Simulation summary

[DFT-LDA] GaN, layered hexagonal, buckling suppressed by constraint, In dopant on 8.33% of cation sites, epitaxially strained to the (0001) plane of the wurtzite phase at +1% biaxial strain, single Ga₄₄In₄N₄₈ SQS (remark: not checked against measurements): energy relative to the wz film = 519.3 meV per formula unit
[HSE06 ΔSCF on r2SCAN+rVV10 geometries] bare rutile-phase TiO₂ (110) substrate, surface O atom (bonded to 2 Ti, and to Si of the adsorbate; 0.2 Å above the adsorbate-free surface's top heavy atom) beside the adsorbed product of the step Si2Cl6 → SiCl3* + SiCl3* (SiCl3 = trichlorosilyl), 0.87 nm⁻² coverage (remark: its lab check passed, but had no case like this; the product may have lower forms): BE(O 1s) relative to E_vac of the surface prior to adsorption (single-line experimental calibration) = 537.02 eV, O 1s binding energy shift relative to the substrate peak = 0.88 eV
[hybrid DFT (HSE06)] Al replacing Ga near the interface of an amorphous Al₂O₃ layer on amorphous InGaZnO₄, a-InGaZnO₄ side, 2.2 Å from interface 1, site with 5 O nearest neighbors (remark: one site in one model): total spin magnetic moment (q = +1) = 1 μB, shortest bond length of the Al atom, to O, charge state +1 = 1.769 angstrom, partial charge of the aluminum atom from intrinsic atomic orbitals, charge state +1 = 1.18 e, largest local magnetic moment by Hirshfeld analysis, on O, charge state +1 = 0.50 μB
[HSE06 on r2SCAN geometries] amorphous GaZnO_x (Ga/Zn = 2/1), O atom (bonded to 3 Ga and 1 Zn; to 2 Ga and 1 Zn without the defect; 3.62 Å from the defect) at interstitial H (charge -1; as a hydroxyl; nearest metals Ga at 2.5 Å, Zn at 2.5 Å, Ga at 2.5 Å, Ga at 2.7 Å and Ga at 2.8 Å) (remark: such values missed their lab check; a learned potential made the glass; metals trap two of the electrons; the sign means little, as η is near 1): ¹⁷O QCC (C_Q) = 3.98 MHz
[r2SCAN-D4//ωB97X-D3(BJ)] gas-phase dissociative ionization e⁻ + Mg(OH)(hfac) → Mg(hfac) + OH⁺ + 2 e⁻, hfac: hexafluoroacetylacetonato (remark: not checked against measurements): 0 K thermochemical threshold energy = 17.63 eV
[PBE0-D3(BJ)/SMD//B3LYP-D4] breaking of the In-N bond in a cluster model of InN, InF₂(H₂O)-NHIn(OH)₂(H₂O), on reaction with HF in the aqueous phase, 3 additional explicit water molecules, 1 M etchant, pathway in which the metal first binds the incoming group (remark: this method missed its lab check; the metal has fewer neighbors than in many solids, so may react far more easily than its film; the metal may hold too few waters; ωB97M-V's barriers on metals are below measured ones; forms with a further bridge, which can be much lower, were left out): maximum Gibbs energy rise from the reactants or any minimum to a later transition state at 25 °C = 70.6 kJ/mol, per-bond log10 TST rate (rate in s⁻¹) for 1 M etchant at T = 25 °C = 0.4
[r2SCAN+rVV10] an O dangling bond (backed by one Al) with added H near the interface of amorphous Al2O3 on monolayer WSe2, 1.0 Å into the amorphous Al2O3 from interface 2 (remark: one site in one model; a nearby site is lower; a lower state of another sort isn't counted; includes a wider rearrangement of the stack; the defect moves or rebonds away from this site; a lower structure may be missing; not checked against measurements): energy to remove the bound H as a free atom, with E_F at the VBM of monolayer WSe₂ = 4.55 eV, binding energy relative to a free H atom, positive if bound, Fermi level at the gap center of 1L WSe₂ = 3.84 eV, binding energy (positive if bound) relative to a free H atom, Fermi level at the CBM of monolayer WSe₂ = 3.14 eV
[binary-encounter-Bethe (BEB) theory on Hartree-Fock orbitals with an ωB97M-V threshold] gaseous LaCl2(NiPr2), name: dichloro(diisopropylamido)lanthanum (remark: not checked against measurements): total ionization cross section at an incident electron energy of 8 eV = 0.0224 Å², total ionization cross section at an incident electron energy of 10 eV = 0.430 Å², total ionization cross section at an incident electron energy of 12 eV = 1.09 Å², total ionization cross section at an incident electron energy of 15 eV = 4.09 Å², total ionization cross section at an incident electron energy of 20 eV = 10.4 Å², total ionization cross section at an incident electron energy of 30 eV = 19.3 Å²
[LC-ωPBE-D3(BJ)/SMD//B3LYP-D4] the aqueous oxidation of the Si-Sb bond of SiH2(OH)-SbH2 (a cluster model of antimony-doped silicon) by peracetic acid with HF, 3 further explicit waters, etchant at 1 mol/L, its parts already together, one-step oxidation (remark: this method missed its lab check; the change with temperature is unreliable): common logarithm of the transition-state theory (TST) rate per bond per second with 1 molar pre-associated etchant at 80 °C = 0.4
[DFT (PBEsol)] hydroxylated m-ZrO₂(001) (7.5 μ-OH per nm²), band of the antisymmetric C-H stretch of CH3 bonded to Si (6 modes per cell) at the reacting site after the step O-H* + SiMe3(NMe2) → O-SiMe3* + HNMe2, lateral cell size 1.1 nm² (remark: not checked against measurements; the product may have lower forms; rough, from few k-points): per-cell infrared absorption intensity summed over x and y in the surface plane = 37 km/mol
[r2SCAN+rVV10] clean (110) face of AlAs, neutral Si atom on As's site, 1.36 nm² slab cell (remark: includes a rearrangement of the surface): Bader atomic charge of Si in layer 2 = -2.12 e
[RPBE//rev-vdW-DF2] the reaction IrCl* → Ir* + Cl* on Al/Ir-terminated IrAl(110) precovered with 3.9 I per nm², 1.02 nm² cell (remark: this method puts whole depositions too far uphill): ΔE of reaction with adsorbates at infinite separation = 0.29 eV
[TASK on r2SCAN geometries] diamond:Al (Fd-3m host, 1.56% Al occupancy of the C sites, 2.8×10²¹ dopants per cm³), periodically repeated neutral dopants, lattice constants fixed at the undoped r2SCAN values, no SOC (remark: not checked against measurements; its carriers are neither clearly free nor bound): doping-induced conduction band edge shift (aligned at the host cores) = 0.094 eV, remaining spectral weight at the bottom of the conduction band = 92 %, Al-projected weight of the conduction-band edge = 1.9 %
[DFT (r2SCAN)] amorphous InZnO_x (In/Zn = 1/5), Zn atom (bonded to 3 O at 1.86 to 1.88 Å), undefected host, quenched structure no. 6 (remark: such values missed their lab check; a learned potential made the glass): C_Q(⁶⁷Zn) = 55.4 MHz, η_Q = 0.17
[ωB97M-V on a saddle from the learned potential OrbMol-v2] gas-phase oxidative addition WCp2 + N2H4 → W(NH2)2Cp2 (remark: not checked against measurements; DFT didn't confirm this saddle; strong spin-orbit coupling is left out): relative electronic energy ΔE of the singlet TS (separated reactants as zero) = 175.4 kJ/mol, transition-state electronic energy relative to the separated reactants, triplet path = 186.5 kJ/mol
[hybrid DFT (HSE06)] AlN, substitutional B on the Al site neighboring the N vacancy, charge 0, spin 1/2, about Cs symmetry, nucleus: Al with 4 N at 1.88 to 1.91 Å, 2.87 Å from the atom with the most spin, mean of 2 alike, the higher in isotropic coupling's size of 2 such (remark: the isotropic part lacks core polarization): smallest-magnitude principal component of A(²⁷Al) = 36.8 MHz, intermediate-magnitude principal component of A(²⁷Al) = 36.9 MHz, largest-magnitude principal value of the ²⁷Al hyperfine tensor = 43.1 MHz
[rev-vdW-DF2] SiH₄ adsorbed on Ir(111) precovered with 2.5 Me-amd per nm², 1.61 nm² cell, Me-amd: N,N'-dimethylacetamidinate (remark: this method missed its lab check on clean surfaces; a pose with a barely broken bond is lower; an adsorbed state may be short-lived; only a state on top of the layer, and a chemisorbed one may have been missed; it may split as it lands): ΔE_ads (negative for stable adsorption) = -0.27 eV
[hybrid DFT (HSE06)] β-Ga₂O₃ [C2/m], substitutional Cd on the Ga site, ground-state configuration in each charge state (remark: the supercell may bias an open shell's anisotropy; it may have changed its form; not checked against measurements): strain-induced shift in formation energy under +2% in-plane biaxial strain on (001), q = +1, E_F = E_VBM = -194 meV
[DFT (r2SCAN)] Mo2C [Pbcn], Hf migration by the vacancy mechanism, on Mo's site, paired with a vacancy of Mo, axes a < c < b (remark: not checked against measurements): solute–vacancy binding energy (positive = attractive) = 0.05 eV
[DFT (r2SCAN)] GaN, substitutional Cd on the Ga site neighboring substitutional Cd on the Ga site, spin state with total moment 1 μB for defect charge -1 and 0 μB for defect charge -2 (remark: the pair isn't bound at some charges; such energies were too low in their lab check): vertical emission energy for recombination of a conduction band electron with the defect in charge state -1 = 1.08 eV, vertical defect-to-conduction-band transition energy, initial charge -2 = 1.66 eV, classical (Franck-Condon) emission energy for radiative hole capture at charge -2 = 0.70 eV, vertical photoionisation energy for hole release from charge state -1 = 1.29 eV
[CCSD(T)//ωB97X-D3(BJ)] gaseous AsCl2(OiPr), name: dichloro(isopropoxy)arsine (remark: not checked against measurements; the ion is at best metastable): first adiabatic ionization energy = 9.76 eV
[PBE0-D3(BJ)/SMD//B3LYP-D4 with no outer waters] the aqueous conversion of [ScF3(OH)(H2O)2]⁻ (distorted octahedral, singlet) to [ScF3(OH)]⁻ (tetrahedral, singlet), balanced by liquid water (remark: not checked against measurements): standard Gibbs energy change at 25 °C = -2.0 kJ/mol
[HSE06 on r2SCAN geometries] amorphous multicomponent oxide with In, Ga and Zn cations in a mole ratio of 3:1:1, In atom (bonded to 6 O; to 5 O without the defect; 2.85 Å from the defect) at interstitial H (charge +1; as a hydroxyl; nearest metals Zn at 2.3 Å, Zn at 2.5 Å, In at 2.6 Å, In at 2.8 Å and In at 2.8 Å) (remark: such values missed their lab check, which had only other elements; a learned potential made the glass; includes a lasting rearrangement of the glass): nuclear quadrupole interaction constant C_Q(¹¹⁵In) = 247 MHz
[transition-state theory on ωB97M(2)//PBE0-D3(BJ) with Lindemann falloff] the gas-phase reaction Sc(Me-amd)3 → Sc(CH3NC(CH2)NCH3)(Me-amd) + HMe-amd, HMe-amd: N,N'-dimethylacetamidine, Me-amd: N,N'-dimethylacetamidinate (remark: the same calculation in ωB97M-V missed its lab check on main-group rates; the saddle lies below the separated products): lg(k_upper / s⁻¹) at 300 °C, 100 Pa of N₂ = -6.8